First-principles data

formula & space group & system & method & remark & result \\
\hline
SnNbK$_{2}$O$_{6}$ & Fm$\bar{3}$m & neutral missing Nb atom, supercell of 40 atoms & DFT-r2SCAN & - & mean outward relaxation of the nearest neighbours around the defect 0.078 angstrom; greatest distance moved by any host atom 0.129 angstrom \\
CuYO$_{3}$ & Pbcm & - & DFT (LDA) & - & calculated max. energy gap near E$_{F}$ 1.048 eV; calculated energy of the lowest unoccupied state relative to the highest occupied state 1.048 eV \\
NbIr & Pmma & Mo substituting for Nb (site 2 of 2), 1 in 12 & HISS & doubtful: the cell isn't fully relaxed & electronic DOS in a window of about ±0.4 eV centered on the Fermi energy 0.316 states/eV per atom \\
SnPd$_{4}$Sr$_{2}$Sb$_{3}$ & P$\bar{4}$m2 & neutral missing Pd atom (site 1 of 3), supercell of 30 atoms & DFT-r2SCAN & - & mean outward relaxation of the nearest neighbours around the defect -0.012 angstrom; greatest distance moved by any host atom 0.064 angstrom \\
Nb8Au & I4/mmm & (110) surface, 6.8 Å film & DFT-r2SCAN & - & electronic DOS in a window of about ±0.2 eV centered on the Fermi energy 1.210 states/eV per atom \\
Co$_{6}$BSn$_{2}$ & Fm$\bar{3}$m & (111)-oriented surface, 17.2 Å thick film & DFT-r2SCAN & doubtful & electronic DOS in a window of about ±0.2 eV centered on the Fermi energy 0.447 states/eV per atom; spin polarization P close to the Fermi level -18.54 %; largest on-site spin moment 1.666 Bohr magnetons \\
CrTa$_{2}$B$_{2}$ & P4/mbm & Mn incorporated on the Cr sublattice, 1 in every 6 substituted & DFT-HSE06 & - & substitution energy 0.60 eV \\
InZn$_{3}$Au$_{4}$ & Pmma & - & DFT-HSE06 & doubtful & electronic DOS in a window of about ±0.4 eV centered on the Fermi energy 0.206 states/eV per atom \\
SrAuP & Cmc21 & (010) surface, 11.5 Å film & DFT-HSE06 & - & calculated direct gap E$_{g}$,dir 0.588 eV \\
Zn$_{2}$Hf$_{3}$ & P4/mmm & (110)-oriented surface, 4.6 Å thick film & DFT-PBEsol & - & work function 4.17 eV \\
TaNbCo & Fmmm & (110) surface, 4.3 Å film & DFT-HSE06 & doubtful: it includes the strain energy of another functional's geometry & γ$_{surf}$ 2.82 J/m^2 \\
GaPbIO6 & P312 & (11-20) surface, 10.3 Å film & optPBE-vdW & - & ionization potential 7.37 eV \\